HSE06 hybrid DFT run on CdAg₂GeSe₃S (Cm, #8) (remark: doubtful: it includes the strain energy of another functional's geometry) finished: mixing enthalpy with respect to I4̄2m Ag₂CdGeS₄ and I4̄2m Ag₂CdGeSe₄ = 2.087 meV atom⁻¹